LDA run on Cu2Ag5In3 in Pm, monoclinic, +3% isotropic strain within the (001) plane finished: electronic DOS in a window of about ±0.2 eV centered on the Fermi energy = 0.331 states/eV per atom